Computed values

compound, space group, system, method, remark, result
(110)-oriented PbClBr surface, Pnma, 7.8 Å thick film, SOGGA, -, electron affinity 3.38 eV
Ga3WHf2, R-3m, -, DFT-HSE06, -, elastic constant C33 286.4 GPa; elastic constant C44 116.0 GPa; highest zone-centre vibration of the computed cell 323.3 cm⁻¹; Poisson's ratio (Hill average) 0.249; longitudinal speed of sound in a polycrystal 4.849 km/s; transverse speed of sound in a polycrystal 2.803 km/s
ordered AlP0.5Sb0.5, Pmc21, -, LAK, doubtful: it includes the strain energy of another functional's geometry, energy of formation -0.42 eV/atom
In2CdGeN4, I-42m, "neutral vacant N site (VN), 32-atom host supercell, chemical potentials taken from the elemental phases", DFT-HSE06, doubtful: it includes the strain energy of another functional's geometry, defect formation energy 2.15 eV
(110)-oriented InRh4Mg5 surface, P4/mmm, 6.6 Å thick film, HISS, -, computed band gap 0.00 eV
Al3AgAu4Ca2, C222, "In dopant on an Al site (InAl) (5-fold site), on 1 of 9 sublattice sites", PET-MAD-S 1.6 (machine-learned potential), -, substitution energy 0.49 eV
(10-10)-oriented Nb5Ta4 surface, P-3m1, 8.0 Å thick film, r2SCAN+SOC, -, density of states within about 0.2 eV of the Fermi level 1.248 states/eV per atom
(10-10)-oriented BiSnCu2 surface, P-3m1, 3.7 Å thick film, DFT-PBEsol, -, computed band gap 0.00 eV
La2ScZn3Ga4, C222, "Ag substituting for Zn (4-fold site), 1 in 9", DFT-HSE06, -, density of states within about 0.4 eV of the Fermi level 0.334 states/eV per atom
Zn5CdO6, Pm, -, DFT-HSE06, -, computed widest gap near the Fermi level 1.989 eV; computed gap between filled and empty levels 1.989 eV
(100)-oriented CuRuSr2O6 surface, I4/m, 10.5 Å thick film, DFT-r2SCAN, doubtful, work function 5.47 eV
Pt2HfScSr, I-4m2, -, MACE-MPA-0 (machine-learned potential), -, volume 24.0 Å³/atom
PtCoB2, C2/m, -, PET-OMat-S (machine-learned potential), -, bulk modulus 258 GPa
Sc3Ta2NbC6, C2/m, "(010) surface, 4.8 Å film", DFT-HSE06, doubtful: it includes the strain energy of another functional's geometry, surface energy 3.69 J/m2
SnMgGe2O6, R3, -, r2SCAN+rVV10, doubtful, hole mass (harmonic mean over directions) 0.853 m_e
Cu2SrO3, Cmmm, "K dopant on a Sr site (KSr), on 1 of 9 sublattice sites", DFT-r2SCAN, -, density of states within about 0.4 eV of the Fermi level 0.290 states/eV per atom
ordered Mg0.75Zn0.25Pt, C2/m, "Hg dopant on a Zn site (HgZn), on 1 of 4 sublattice sites", DFT-r2SCAN, -, lattice constant a 5.864 Å; lattice constant b 5.857 Å; lattice constant c 7.724 Å; mean distance from the doped site to its 12 nearest neighbours 2.843 Å; change in volume per atom 1.725 %
(010)-oriented BiAuPtBaSb surface, P21/m, 9.6 Å thick film, DFT (LDA), -, work function 3.94 eV
MgOsO4, -, "(010) film, about 13 Å thick ({110} on the underlying tetragonal axes), with Se for the outermost O", HISS, doubtful: the result may have an error that comes from the set-up or the analysis, largest spin moment on one atom 0.966 μB
(110)-oriented AuZr3 surface, P4/mmm, 9.0 Å thick film, DFT-HSE06, -, density of states within about 0.2 eV of the Fermi level 1.049 states/eV per atom
BaMoO4, C2/c, "Ir substituting for Mo, 1 in 4", DFT-PBEsol, -, net spin moment of the cell 1 μB; largest spin moment on one atom 0.446 μB; median energy of the optical transitions 6.785 eV
Cd3SSe2, Cc, "(010) surface, 19.1 Å film", DFT-PBEsol, -, computed band gap 1.02 eV
(001)-oriented Cr2CoSe4 surface, C2/m, 10.9 Å thick film, DFT-PBEsol, "doubtful: the cells may differ in a second way, such as a distortion that only some of them made, so their differences needn't come from the stated change", net moment 0.54 μB/atom
(101)-oriented ZnBa2 surface, I4/mcm, 13.7 Å thick film, DFT-HSE06, -, computed band gap 0.00 eV